Relaxed structures from a DFT study of Na on Cu's site next to Zn on Cu's site in Cu2O (Pn-3m)

They can include metastable forms and reference structures, such as a clean host or a free molecule. Learned potentials proposed many of the starting structures, and made any amorphous part.

A periodic cell (Cu78NaO40Zn, charge +1), relaxed in HSE06:
120
Lattice="-8.5633 4.2816 8.5633 8.5633 -8.5633 4.2816 8.5633 4.2816 8.5633" pbc="T T T"
Cu 1.047 -1.105 1.046
O 2.147 -2.13 2.117
Cu 0.958 0.989 3.14
Cu 3.2 -1.066 3.2
O 4.293 -4.252 4.297
O -0.046 -0.024 4.306
O 4.25 0.028 4.26
Cu 7.463 -7.503 5.342
Cu 5.323 -1.042 5.344
Cu 5.352 -5.337 5.363
Cu 3.211 -3.198 5.362
Cu 7.465 -3.165 5.366
Cu 1.048 -1.076 5.365
Cu 3.194 1.044 5.394
Cu -1.095 1.071 5.37
O 6.421 -6.415 6.425
O 2.134 -2.135 6.425
O 6.387 -2.104 6.43
O 6.435 2.091 6.443
O -2.152 2.157 6.437
O 2.138 2.157 6.424
Cu -5.329 3.147 7.427
Cu 7.49 -5.348 7.496
Cu 1.069 -3.211 7.494
Cu 5.339 -3.202 7.491
Cu 9.58 -3.152 7.496
Cu 3.201 -1.075 7.501
Cu 7.476 -1.056 7.5
Cu -1.036 -1.049 7.498
Cu 5.343 1.046 7.508
Cu -3.207 1.07 7.501
Cu 1.083 1.08 7.505
Cu -1.078 3.219 7.505
Cu 3.215 3.225 7.501
Cu 7.497 3.177 7.498
O -4.29 4.253 8.528
O 4.284 -4.291 8.554
O 8.578 -4.283 8.56
O 0.033 0.003 8.585
O 4.269 -0.016 8.578
O 8.561 0 8.567
O -0.013 4.287 8.574
O 8.557 4.269 8.558
Cu 5.35 -5.354 9.628
Cu 3.218 -3.228 9.627
Cu 7.505 -3.208 9.628
Cu 5.355 -1.077 9.636
Cu -1.052 1.069 9.643
Cu 3.208 1.069 9.634
Cu 7.482 1.059 9.637
Cu -3.197 3.186 9.613
Cu 1.07 3.218 9.632
Cu 5.347 3.207 9.64
Cu 9.582 -5.345 9.691
Cu 1.089 -1.083 9.654
Cu 9.628 -1.053 9.652
Cu 11.882 -3.088 9.762
O 2.155 -2.173 10.725
O 6.436 -2.138 10.7
O -2.132 2.143 10.702
O 2.145 2.146 10.695
O 6.404 2.119 10.704
O 10.68 -2.097 10.754
Cu 1.048 -3.242 11.746
Cu 5.369 -3.227 11.744
Cu 9.622 -3.193 11.803
Cu 13.944 -3.189 11.81
Cu 3.209 -1.082 11.78
Cu 7.502 -1.064 11.77
Cu -1.065 -1.023 11.793
Cu 11.769 -1.035 11.808
Cu -3.2 1.08 11.779
Cu 1.066 1.103 11.774
Cu 5.337 1.052 11.782
Cu 9.637 1.082 11.766
Cu -1.062 3.212 11.769
Cu 3.218 3.211 11.763
Cu 7.457 3.188 11.789
Cu -3.193 5.327 11.772
Cu 1.07 5.355 11.764
Cu 5.352 5.353 11.768
O 8.568 0.009 12.838
O 0.009 4.279 12.835
O 4.292 4.27 12.833
O 12.855 -4.273 12.856
O 4.259 -0.015 12.865
O -0.017 0.066 12.856
Zn 2.995 -3.374 13.749
Cu 7.476 -3.207 13.919
Cu 11.777 -3.206 13.918
Cu 0.971 -1.128 13.85
Cu 5.374 -1.066 13.886
Cu 9.631 -1.062 13.913
Cu 3.2 1.115 13.883
Cu 7.511 1.085 13.91
Cu 1.074 3.211 13.914
Cu 5.367 3.219 13.91
Cu -1.061 5.332 13.913
Cu 3.206 5.327 13.89
O 2.01 -2.3 14.832
O 2.122 6.388 14.95
O 6.392 -2.138 14.984
O 10.697 -2.137 14.977
O 2.139 2.141 14.995
O 6.464 2.177 14.972
Cu 11.772 -1.074 16.046
Cu 1.063 5.33 16.039
Cu 7.479 -1.064 16.056
Na 3.152 -0.998 16.123
Cu 3.221 3.21 16.066
Cu 5.465 1.184 16.164
O 8.561 0.004 17.125
O 4.3 4.277 17.136
O 4.459 0.188 17.314
Cu 9.624 -1.089 18.17
Cu 7.52 1.088 18.218
Cu 5.388 3.233 18.227
Cu 3.224 5.346 18.191
Cu 5.451 -0.977 18.305
O 6.462 2.162 19.304

A periodic cell (Cu78NaO40Zn, net moment 1 μB), relaxed in HSE06:
120
Lattice="-8.5633 4.2816 8.5633 8.5633 -8.5633 4.2816 8.5633 4.2816 8.5633" pbc="T T T"
Cu 1.092 -1.082 1.064
O 2.166 -2.145 2.134
Cu 1.15 1.091 3.104
Cu 3.21 -1.073 3.229
O 0.052 0.064 4.215
O 4.252 -4.286 4.295
O 4.229 0.002 4.344
Cu 7.516 -7.493 5.334
Cu 5.342 -5.355 5.342
Cu 1.073 -1.029 5.313
Cu -1.049 1.085 5.304
Cu 3.187 -3.201 5.354
Cu 7.474 -3.219 5.374
Cu 5.318 -1.07 5.394
Cu 3.156 1.1 5.393
O 6.429 -6.428 6.388
O 2.116 -2.109 6.401
O 6.408 -2.14 6.442
O -2.138 2.119 6.394
O 6.418 2.147 6.437
O 2.084 2.155 6.492
Cu 7.415 -5.335 7.507
Cu 1.076 -3.194 7.482
Cu 5.33 -3.211 7.5
Cu 7.471 -1.079 7.527
Cu -1.067 -1.046 7.476
Cu 3.183 -1.047 7.482
Cu -3.204 1.054 7.471
Cu 5.333 1.091 7.497
Cu -5.359 3.139 7.461
Cu -1.079 3.204 7.459
Cu 3.194 3.22 7.522
Cu 7.499 3.207 7.5
Cu 9.555 -3.242 7.578
Cu 1.034 1.072 7.55
Zn 11.311 -5.293 7.901
O 4.241 0.032 8.55
O -4.257 4.183 8.515
O 4.267 -4.297 8.557
O 8.396 -4.252 8.641
O -0.037 -0.006 8.598
O 8.554 -0.033 8.608
O -8.542 4.27 8.56
Cu 5.338 -5.373 9.621
Cu 3.2 -3.222 9.617
Cu 11.885 -3.219 9.577
Cu 1.048 -1.084 9.636
Cu 3.158 1.104 9.617
Cu 7.498 1.076 9.646
Cu -3.195 3.163 9.639
Cu 1.04 3.228 9.602
Cu 5.368 3.241 9.613
Cu 9.554 -5.33 9.675
Cu 7.369 -3.15 9.699
Cu 9.657 -1.096 9.65
Cu 5.294 -1.015 9.658
Cu -1.091 1.064 9.677
O 2.131 -2.156 10.682
O 10.771 -2.177 10.663
O 2.078 2.164 10.695
O 6.449 2.189 10.686
O 6.341 -2.058 10.781
O -2.143 2.132 10.758
Cu 9.666 -3.208 11.735
Cu 3.123 -0.953 11.682
Cu 5.264 1.188 11.695
Cu 3.167 3.239 11.746
Cu 7.527 3.261 11.744
Cu 5.346 5.361 11.74
Cu 5.326 -3.251 11.754
Cu 1.078 -3.225 11.763
Cu 13.924 -3.205 11.754
Cu -1.075 -1.071 11.786
Cu 11.784 -1.086 11.764
Cu 7.493 -1.028 11.785
Cu -3.227 1.062 11.806
Cu 1.02 1.086 11.781
Cu 9.654 1.074 11.768
Cu -1.056 3.192 11.827
Cu 1.083 5.328 11.796
Cu -3.109 5.23 11.897
O 4.117 0.19 12.705
O 8.567 -4.273 12.777
O 12.853 -4.261 12.828
O 8.585 0.012 12.846
O 4.265 4.301 12.805
O -0.017 -0.009 12.872
O 0.02 4.267 12.891
Cu 3.22 -3.319 13.841
Cu 3.083 1.193 13.827
Cu 11.776 -3.208 13.907
Cu 1.123 -1.088 13.867
Cu 9.64 -1.075 13.917
Cu 7.549 1.132 13.885
Cu 5.356 3.248 13.864
Cu 3.188 5.335 13.896
Cu 7.564 -3.289 13.979
Cu 1.047 3.193 13.982
Cu -1.061 5.339 13.956
Na 5.139 -1.069 14.113
O 2.298 -2.12 14.887
O 6.454 2.194 14.923
O 10.697 -2.158 14.984
O 2.102 6.367 14.983
O 6.557 -2.31 15.142
O 2.078 2.115 15.076
Cu 11.763 -1.083 16.047
Cu 5.426 1.156 16.047
Cu 7.589 -1.174 16.136
Cu 3.194 3.199 16.08
Cu 1.045 5.311 16.076
O 4.379 -0.025 16.994
O 8.598 0.015 17.135
O 4.292 4.273 17.114
Cu 5.409 -1.062 18.148
Cu 9.636 -1.084 18.202
Cu 7.512 1.075 18.193
Cu 5.363 3.209 18.188
Cu 3.227 5.338 18.192
O 6.436 2.145 19.257

A periodic cell (Cu78NaO40Zn, charge -1), relaxed in HSE06:
120
Lattice="-8.5633 4.2816 8.5633 8.5633 -8.5633 4.2816 8.5633 4.2816 8.5633" pbc="T T T"
Cu 1.07 -1.038 1.094
O 2.157 -2.08 2.176
Cu 3.262 -1.009 3.213
Cu 0.968 1.036 3.293
O 4.373 0.075 4.226
O 4.313 -4.235 4.299
O -0.033 -0.036 4.407
Cu 7.498 -3.213 5.334
Cu 5.38 -1.04 5.307
Cu 3.261 1.087 5.312
Cu 7.484 -7.485 5.358
Cu 5.358 -5.332 5.361
Cu 3.246 -3.182 5.394
Cu -1.137 1.042 5.418
Cu 1.085 -1.078 5.452
O 6.407 -6.417 6.43
O 6.409 -2.147 6.382
O -2.251 2.106 6.436
O 2.148 2.096 6.404
O 6.472 2.155 6.362
O 2.176 -2.146 6.501
Cu 5.409 1.086 7.437
Cu 7.495 -5.356 7.495
Cu 5.338 -3.216 7.462
Cu 9.673 -3.249 7.457
Cu 3.265 -1.052 7.505
Cu 7.481 -1.084 7.455
Cu -3.301 1.038 7.523
Cu 1.095 1.035 7.496
Cu -1.09 3.107 7.466
Cu -5.402 3.195 7.514
Cu 3.195 3.197 7.47
Cu 7.512 3.225 7.462
Cu 1.074 -3.213 7.553
Cu -1.097 -1.061 7.576
O 4.255 -4.277 8.536
O 8.592 -4.293 8.546
O 4.364 0.02 8.526
O 8.534 0.004 8.523
O 0.085 4.082 8.508
O 0.029 -0.006 8.599
O -4.366 4.27 8.603
Cu 5.29 -5.37 9.618
Cu 9.647 -5.378 9.621
Cu 7.441 -3.288 9.586
Cu 3.192 -3.217 9.633
Cu 5.348 -1.17 9.56
Cu -1.061 1.064 9.642
Cu 3.295 1.051 9.63
Cu 7.513 1.142 9.558
Cu 1.156 3.091 9.632
Cu -3.243 3.211 9.627
Cu 5.364 3.284 9.575
Cu 1.09 -1.08 9.668
Cu 9.567 -1.014 9.655
Cu 11.658 -3.112 9.828
O 6.317 -2.304 10.624
O 6.489 2.259 10.613
O 2.156 -2.142 10.739
O 2.226 2.081 10.74
O -2.137 2.155 10.678
O 10.565 -2.015 10.831
Cu 5.373 1.197 11.627
Cu 5.235 -3.36 11.663
Cu 3.319 -1.06 11.713
Cu -3.081 5.374 11.659
Cu 9.621 -3.266 11.801
Cu 1.073 -3.204 11.797
Cu 13.89 -3.176 11.768
Cu -1.067 -1.061 11.774
Cu 11.726 -0.985 11.843
Cu 1.128 1.032 11.795
Cu -3.196 1.1 11.768
Cu -1.047 3.197 11.759
Cu 3.264 3.183 11.803
Cu 7.512 3.246 11.794
Cu 1.086 5.321 11.771
Cu 5.351 5.358 11.791
Cu 9.676 1.182 11.88
Na 7.012 -1.082 12.289
O 4.498 -0.009 12.687
O 12.805 -4.257 12.813
O 17.117 -4.276 12.848
O 0.012 -0.004 12.841
O 0.041 4.232 12.846
O 4.309 4.273 12.871
O 8.637 0.183 12.998
Cu 3.337 1.019 13.828
Cu 7.65 -3.403 13.9
Cu 11.76 -3.201 13.909
Cu 1.114 3.152 13.903
Cu -1.035 5.34 13.871
Cu 3.211 5.338 13.916
Cu 3.145 -3.193 13.982
Cu 1.006 -1.101 13.953
Cu 9.686 -0.951 13.983
Cu 5.344 3.207 13.985
Cu 7.578 1.22 14.082
Zn 4.914 -1.017 14.473
O 6.62 -2.181 14.782
O 2.199 2.058 14.924
O 10.696 -2.148 14.986
O 2.129 6.412 14.967
O 1.995 -2.179 15.069
O 6.357 2.155 15.121
Cu 7.569 -1.112 15.979
Cu 11.761 -1.079 16.047
Cu 3.183 3.158 16.046
Cu 1.058 5.342 16.028
Cu 3.112 -1.053 16.18
Cu 5.241 1.052 16.176
O 8.526 -0.012 17.143
O 4.193 4.251 17.157
O 4.141 0.076 17.375
Cu 9.612 -1.075 18.196
Cu 7.463 1.069 18.206
Cu 5.303 3.212 18.218
Cu 3.172 5.367 18.228
Cu 5.31 -1.022 18.28
O 6.414 2.168 19.271

A periodic cell (Cu78NaO40Zn, charge +1), relaxed in DD-r2SCAN (12.1% exact exchange):
120
Lattice="-8.4975 4.2487 8.4975 8.4975 -8.4975 4.2487 8.4975 4.2487 8.4975" pbc="T T T"
Cu 1.027 -1.103 1.026
O 2.127 -2.119 2.085
Cu 0.943 0.987 3.114
Cu 3.173 -1.065 3.164
O 4.214 0.021 4.217
O 4.259 -4.226 4.254
O -0.05 -0.023 4.271
Cu 7.391 -7.448 5.298
Cu 5.306 -5.299 5.318
Cu 3.184 -3.179 5.31
Cu 7.404 -3.139 5.327
Cu 1.038 -1.07 5.318
Cu 5.276 -1.038 5.296
Cu -1.09 1.062 5.329
Cu 3.166 1.017 5.356
O 6.365 -6.365 6.377
O 2.114 -2.126 6.365
O 6.33 -2.087 6.378
O -2.14 2.137 6.388
O 2.118 2.129 6.372
O 6.38 2.059 6.386
Cu 7.429 -5.308 7.439
Cu 1.062 -3.193 7.43
Cu 5.294 -3.181 7.43
Cu 9.497 -3.123 7.434
Cu 3.173 -1.076 7.437
Cu 7.418 -1.052 7.438
Cu -1.026 -1.047 7.438
Cu 5.295 1.025 7.444
Cu -3.185 1.056 7.444
Cu 1.074 1.062 7.449
Cu -5.269 3.119 7.366
Cu 7.429 3.14 7.433
Cu -1.071 3.19 7.446
Cu 3.186 3.19 7.44
O 4.249 -4.265 8.483
O 8.512 -4.254 8.493
O 0.033 -0.007 8.522
O 4.233 -0.028 8.51
O 8.497 -0.002 8.493
O -4.253 4.222 8.466
O -0.013 4.249 8.507
O 4.256 4.248 8.501
O 8.471 4.232 8.486
Cu 3.192 -3.209 9.549
Cu -3.172 3.165 9.539
Cu 5.305 -5.317 9.553
Cu 9.498 -5.312 9.623
Cu 7.448 -3.188 9.553
Cu 1.081 -1.085 9.581
Cu 5.313 -1.078 9.56
Cu 9.553 -1.052 9.568
Cu 7.427 1.048 9.555
Cu -1.044 1.053 9.568
Cu 3.182 1.051 9.556
Cu 1.062 3.187 9.555
Cu 5.304 3.177 9.561
Cu 11.795 -3.07 9.684
O 2.137 -2.167 10.642
O 6.388 -2.128 10.617
O -2.114 2.123 10.614
O 2.128 2.122 10.608
O 6.358 2.101 10.615
O 10.595 -2.089 10.664
Cu 1.029 -3.226 11.65
Cu 5.327 -3.203 11.659
Cu 9.547 -3.177 11.706
Cu 13.837 -3.172 11.718
Cu 3.187 -1.079 11.684
Cu 7.445 -1.059 11.676
Cu -1.056 -1.016 11.706
Cu 11.675 -1.034 11.709
Cu 5.298 1.041 11.683
Cu -3.176 1.067 11.68
Cu 1.059 1.091 11.685
Cu 9.564 1.071 11.664
Cu -1.053 3.185 11.673
Cu 3.192 3.178 11.669
Cu 7.399 3.163 11.695
Cu -3.15 5.271 11.681
Cu 1.064 5.31 11.668
Cu 5.306 5.31 11.677
O 8.506 0.008 12.73
O 0.014 4.241 12.73
O 4.256 4.231 12.731
O 4.23 -0.016 12.758
O -0.019 0.067 12.761
Zn 2.901 -3.388 13.606
Cu 7.42 -3.185 13.81
Cu 11.685 -3.189 13.804
Cu 0.957 -1.12 13.751
Cu 5.353 -1.054 13.764
Cu 9.559 -1.056 13.797
Cu 3.177 1.113 13.758
Cu 7.455 1.072 13.795
Cu 1.069 3.183 13.803
Cu 5.324 3.189 13.799
Cu -1.054 5.281 13.797
Cu 3.181 5.282 13.781
O 1.992 -2.282 14.719
O 6.417 2.157 14.85
O 2.112 6.34 14.835
O 6.348 -2.122 14.867
O 10.615 -2.125 14.854
O 2.124 2.119 14.875
Cu 7.427 -1.059 15.929
Cu 11.681 -1.071 15.916
Cu 3.198 3.177 15.938
Cu 1.058 5.287 15.91
Na 3.142 -1.004 15.984
Cu 5.428 1.171 16.037
O 8.498 0 16.992
O 4.271 4.231 17.003
O 4.426 0.18 17.174
Cu 9.555 -1.084 18.028
Cu 3.2 5.295 18.045
Cu 7.467 1.074 18.079
Cu 5.353 3.2 18.087
Cu 5.41 -0.976 18.16
O 6.417 2.137 19.158

A periodic cell (Cu78NaO40Zn, net moment 1 μB), relaxed in DD-r2SCAN (12.1% exact exchange):
120
Lattice="-8.4975 4.2487 8.4975 8.4975 -8.4975 4.2487 8.4975 4.2487 8.4975" pbc="T T T"
Cu 1.113 -1.082 1.049
O 2.184 -2.134 2.114
Cu 1.231 1.099 3.04
Cu 3.21 -1.057 3.204
O 0.101 0.116 4.144
O 4.208 -4.262 4.27
O 4.21 0.019 4.319
Cu -1.013 1.102 5.239
Cu 7.496 -7.437 5.28
Cu 5.315 -5.315 5.294
Cu 3.16 -3.167 5.316
Cu 1.083 -0.987 5.252
Cu 7.43 -3.206 5.357
Cu 5.282 -1.052 5.365
Cu 3.132 1.102 5.361
O 6.418 -6.373 6.319
O 2.102 -2.066 6.347
O -2.107 2.101 6.34
O 6.365 -2.12 6.4
O 2.056 2.15 6.445
O 6.346 2.159 6.366
Cu 1.069 -3.158 7.407
Cu 5.285 -3.184 7.443
Cu -1.034 -1.011 7.434
Cu 3.169 -1.026 7.427
Cu -3.169 1.035 7.4
Cu 5.289 1.102 7.435
Cu -5.333 3.062 7.372
Cu -1.063 3.187 7.402
Cu 7.441 3.187 7.425
Cu 7.339 -5.271 7.462
Cu 9.448 -3.214 7.541
Cu 7.414 -1.072 7.492
Cu 1.04 1.069 7.514
Cu 3.177 3.192 7.465
Zn 11.113 -5.225 7.908
O -4.226 4.073 8.428
O 4.229 -4.274 8.484
O 4.221 0.044 8.491
O -8.453 4.219 8.479
O 8.278 -4.189 8.613
O -0.007 -0.006 8.568
O 8.495 -0.047 8.575
Cu 11.848 -3.214 9.439
Cu 5.295 -5.339 9.546
Cu 3.19 -3.2 9.55
Cu 1.034 3.208 9.537
Cu 5.351 3.216 9.54
Cu 9.418 -5.27 9.65
Cu 1.077 -1.077 9.592
Cu 9.613 -1.108 9.584
Cu 5.25 -0.987 9.615
Cu -1.062 1.051 9.635
Cu 3.139 1.097 9.557
Cu 7.453 1.068 9.6
Cu -3.161 3.098 9.565
Cu 7.27 -3.092 9.668
O 10.744 -2.199 10.549
O 2.161 -2.131 10.63
O 2.054 2.139 10.627
O 6.419 2.186 10.626
O -2.115 2.106 10.703
O 6.263 -2.016 10.758
Cu 9.627 -3.191 11.631
Cu 13.842 -3.183 11.646
Cu 3.153 -0.935 11.621
Cu 5.265 1.176 11.645
Cu 3.148 3.215 11.65
Cu 7.503 3.266 11.647
Cu 5.331 5.329 11.626
Cu 1.105 -3.207 11.677
Cu 5.275 -3.247 11.69
Cu -1.038 -1.071 11.714
Cu 11.714 -1.097 11.659
Cu 7.426 -0.994 11.735
Cu -3.2 1.043 11.734
Cu 1.022 1.065 11.723
Cu 9.602 1.077 11.68
Cu 1.078 5.29 11.69
Cu -1.04 3.172 11.753
Cu -3.043 5.167 11.799
O 8.518 -4.229 12.673
O 12.783 -4.236 12.714
O 4.147 0.178 12.665
O 4.245 4.284 12.678
O 0.009 -0.034 12.816
O 8.533 0.044 12.76
O 0.023 4.254 12.797
Cu 3.206 -3.367 13.729
Cu 3.064 1.211 13.701
Cu 5.331 3.255 13.745
Cu 7.496 -3.239 13.837
Cu 11.705 -3.19 13.778
Cu 1.189 -1.089 13.771
Cu 9.575 -1.058 13.802
Cu 7.501 1.161 13.786
Cu -1.065 5.317 13.842
Cu 3.155 5.289 13.762
Cu 1.028 3.168 13.88
Na 4.811 -1.072 14.294
O 10.624 -2.152 14.844
O 2.412 -2.076 14.766
O 6.42 2.231 14.814
O 2.048 6.288 14.838
O 6.47 -2.269 14.97
O 2.041 2.081 14.961
Cu 11.673 -1.081 15.907
Cu 5.388 1.2 15.927
Cu 3.167 3.154 15.946
Cu 7.519 -1.162 15.962
Cu 1.02 5.247 15.954
O 4.344 -0.069 16.749
O 8.525 0.011 16.966
O 4.269 4.22 16.963
Cu 5.357 -1.056 17.945
Cu 9.542 -1.087 18.032
Cu 7.466 1.069 18.032
Cu 5.339 3.172 18.032
Cu 3.22 5.277 18.046
O 6.418 2.136 19.104

A periodic cell (Cu78NaO40Zn, charge -1), relaxed in DD-r2SCAN (12.1% exact exchange):
120
Lattice="-8.4975 4.2487 8.4975 8.4975 -8.4975 4.2487 8.4975 4.2487 8.4975" pbc="T T T"
Cu 1.059 -1.019 1.086
O 2.151 -2.04 2.163
Cu 3.26 -0.976 3.179
Cu 0.954 1.025 3.28
O 4.285 -4.182 4.249
O 4.375 0.111 4.165
O -0.031 -0.043 4.391
Cu 5.353 -1.014 5.241
Cu 7.418 -7.419 5.311
Cu 5.315 -5.275 5.307
Cu 7.448 -3.186 5.277
Cu 3.255 1.092 5.256
Cu 3.226 -3.15 5.352
Cu 1.08 -1.078 5.428
Cu -1.139 1.029 5.38
O 6.359 -2.127 6.31
O 2.13 2.066 6.348
O 6.425 2.156 6.27
O 6.352 -6.352 6.374
O -2.259 2.087 6.376
O 2.162 -2.141 6.469
Cu 5.384 1.087 7.345
Cu 7.435 -5.302 7.433
Cu 5.295 -3.178 7.391
Cu 9.605 -3.229 7.377
Cu 7.424 -1.07 7.373
Cu 3.256 -1.047 7.447
Cu 1.094 1.003 7.434
Cu -1.087 3.057 7.401
Cu -5.366 3.188 7.449
Cu 3.161 3.167 7.409
Cu 7.452 3.208 7.381
Cu 1.05 -3.199 7.499
Cu -1.091 -1.075 7.523
Cu -3.3 1.025 7.458
O 4.366 0.021 8.44
O 8.464 0.018 8.431
O 0.095 4 8.44
O 8.533 -4.253 8.474
O 4.215 -4.223 8.463
O 0.038 -0.031 8.532
O -4.337 4.262 8.528
Cu 5.236 -5.319 9.533
Cu 9.569 -5.341 9.546
Cu 7.401 -3.248 9.512
Cu 5.34 -1.154 9.479
Cu 3.309 1.036 9.549
Cu 7.455 1.156 9.459
Cu -3.215 3.201 9.53
Cu 5.32 3.275 9.491
Cu 3.17 -3.178 9.57
Cu 1.094 -1.079 9.61
Cu 9.475 -0.987 9.574
Cu -1.046 1.042 9.554
Cu 1.17 3.032 9.559
Cu 11.528 -3.055 9.783
O 6.443 2.26 10.519
O 6.299 -2.266 10.556
O -2.113 2.145 10.565
O 2.16 -2.111 10.688
O 2.246 2.046 10.661
O 10.435 -1.97 10.777
Cu 5.198 -3.339 11.543
Cu 5.345 1.2 11.54
Cu -3.026 5.34 11.507
Cu 3.345 -1.055 11.644
Cu -1.031 3.177 11.641
Cu 9.533 -3.259 11.716
Cu 1.068 -3.17 11.719
Cu 13.772 -3.139 11.673
Cu -1.057 -1.051 11.673
Cu 1.146 1.01 11.704
Cu -3.166 1.107 11.656
Cu 3.266 3.15 11.717
Cu 7.461 3.228 11.701
Cu 1.077 5.284 11.663
Cu 5.311 5.33 11.699
Cu 11.616 -0.953 11.754
Cu 9.6 1.184 11.776
Na 6.881 -1.078 12.277
O 4.544 -0.04 12.613
O 12.693 -4.217 12.706
O 16.975 -4.241 12.744
O 0.022 -0.008 12.734
O 0.051 4.194 12.731
O 4.29 4.245 12.776
O 8.551 0.182 12.862
Cu 3.359 1.006 13.696
Cu -1.023 5.308 13.731
Cu 7.592 -3.408 13.771
Cu 11.661 -3.166 13.795
Cu 1.117 3.116 13.775
Cu 3.19 5.306 13.801
Cu 3.116 -3.157 13.879
Cu 0.989 -1.101 13.851
Cu 9.605 -0.928 13.853
Cu 5.308 3.174 13.882
Cu 7.537 1.224 13.968
Zn 4.841 -1 14.425
O 6.563 -2.138 14.573
O 2.199 2.018 14.773
O 2.114 6.381 14.834
O 10.604 -2.114 14.858
O 1.975 -2.16 14.968
O 6.301 2.114 15.012
Cu 7.5 -1.106 15.8
Cu 11.663 -1.055 15.917
Cu 3.148 3.125 15.902
Cu 1.05 5.313 15.881
Cu 3.048 -1.034 16.093
Cu 5.173 1.045 16.066
O 8.425 -0.028 16.992
O 4.134 4.215 17.018
O 4.062 0.103 17.265
Cu 9.521 -1.065 18.04
Cu 5.245 -0.986 18.141
Cu 7.382 1.053 18.055
Cu 5.245 3.193 18.072
Cu 3.138 5.337 18.084
O 6.356 2.159 19.115

A periodic cell (Cu78NaO40Zn, charge +1), relaxed in r2SCAN:
120
Lattice="-8.4939 4.2469 8.4939 8.4939 -8.4939 4.2469 8.4939 4.2469 8.4939" pbc="T T T"
Cu 0.991 -1.112 1.015
O 2.107 -2.124 2.068
Cu 3.165 -1.079 3.149
Cu 0.937 0.997 3.106
O 4.253 -4.232 4.245
O 4.212 0.009 4.197
O -0.053 -0.014 4.266
Cu 7.358 -7.441 5.302
Cu 5.295 -5.296 5.321
Cu 3.178 -3.183 5.297
Cu 7.404 -3.14 5.332
Cu 1.037 -1.065 5.307
Cu 5.269 -1.045 5.283
Cu -1.087 1.071 5.329
Cu 3.168 0.983 5.359
O 6.35 -6.353 6.391
O 2.108 -2.129 6.351
O 6.323 -2.085 6.373
O 6.368 2.044 6.369
O -2.134 2.142 6.393
O 2.126 2.115 6.362
Cu 7.425 -5.3 7.447
Cu 1.066 -3.194 7.427
Cu 5.292 -3.179 7.427
Cu 9.488 -3.11 7.431
Cu 3.167 -1.078 7.421
Cu 7.418 -1.054 7.429
Cu -1.023 -1.04 7.435
Cu 5.281 1.015 7.428
Cu -3.181 1.064 7.449
Cu 1.078 1.059 7.444
Cu -5.232 3.138 7.383
Cu 7.407 3.128 7.421
Cu -1.063 3.194 7.447
Cu 3.181 3.178 7.437
O 4.251 -4.259 8.484
O 8.517 -4.25 8.493
O 0.036 -0.003 8.522
O 4.225 -0.035 8.501
O 8.495 0.002 8.479
O 4.242 4.244 8.498
O 8.424 4.232 8.48
O -0.01 4.251 8.514
Cu 3.189 -3.205 9.546
Cu 7.451 -3.187 9.55
Cu 7.427 1.053 9.543
Cu 5.305 -5.309 9.558
Cu 9.49 -5.317 9.627
Cu 1.075 -1.088 9.58
Cu 5.308 -1.08 9.55
Cu 9.547 -1.055 9.551
Cu 3.178 1.045 9.55
Cu -1.043 1.054 9.568
Cu -3.168 3.181 9.555
Cu 1.064 3.183 9.555
Cu 5.294 3.178 9.557
Cu 11.799 -3.065 9.682
O 2.125 -2.174 10.639
O 6.388 -2.124 10.606
O -2.112 2.121 10.615
O 2.128 2.116 10.605
O 6.359 2.105 10.604
O 10.584 -2.093 10.652
Cu 0.999 -3.23 11.639
Cu 5.325 -3.177 11.668
Cu 9.542 -3.18 11.7
Cu 13.825 -3.171 11.72
Cu 3.186 -1.079 11.665
Cu 7.438 -1.056 11.673
Cu -1.055 -1.017 11.709
Cu 11.663 -1.039 11.698
Cu 5.299 1.04 11.666
Cu -3.177 1.061 11.671
Cu 1.066 1.085 11.688
Cu 9.551 1.071 11.653
Cu -1.051 3.186 11.672
Cu 3.187 3.172 11.671
Cu 7.394 3.169 11.686
Cu -3.104 5.238 11.68
Cu 1.072 5.31 11.67
Cu 5.291 5.313 11.685
O 4.259 -4.243 12.737
O 4.235 -0.018 12.739
O 8.503 0.008 12.726
O 0.029 4.232 12.727
O 4.242 4.233 12.735
O -0.015 0.064 12.765
Zn 2.778 -3.46 13.549
Cu 5.398 -1.038 13.726
Cu 3.184 1.129 13.723
Cu 7.42 -3.176 13.811
Cu 11.674 -3.189 13.802
Cu 0.953 -1.13 13.754
Cu 9.556 -1.053 13.794
Cu 7.45 1.072 13.79
Cu 1.081 3.177 13.802
Cu 5.316 3.191 13.797
Cu -1.054 5.272 13.781
Cu 3.183 5.292 13.793
O 1.999 -2.28 14.716
O 6.418 2.164 14.843
O 6.354 -2.108 14.868
O 10.613 -2.119 14.853
O 2.138 2.113 14.87
O 2.132 6.361 14.854
Cu 7.439 -1.055 15.928
Cu 11.679 -1.066 15.914
Na 3.198 -1.027 15.943
Cu 3.204 3.179 15.931
Cu 1.067 5.296 15.907
Cu 5.439 1.185 16.044
O 8.505 0.001 16.995
O 4.276 4.229 17
O 4.427 0.183 17.163
Cu 9.566 -1.076 18.033
Cu 3.195 5.289 18.035
Cu 7.47 1.074 18.081
Cu 5.357 3.202 18.087
Cu 5.415 -0.964 18.154
O 6.415 2.133 19.159
